With PBE, we obtain for Al1 La2 O6 Ru1 (space group P4/mmm, no. 123) (at a pressure of 3 GPa) (remark: doubtful) a largest spin moment on one atom of 0.470 μB. With PBE+U, we obtain for MgCu3Ni4O8 (space group R-3m) a largest spin moment on one atom of 1.790 μB. Calculations on F7 K2 V1 (space group Pmmn, no. 59) with r2SCAN yield a largest spin moment on one atom of 0.000 μB. With PBE+U, we obtain for B2 Fe2 O6 Sr1 (space group I4/mcm, no. 140) a largest spin moment on one atom of 3.740 μB.